Simulation summary

Crystal  Space group  Theory  Shortest I–neighbor distance in the first coordination shell [Å]  Maximum first-shell bond length around iodine [Å]
beta-BiI  C2/m, #12  r²SCAN+D3(BJ)  3.110  3.125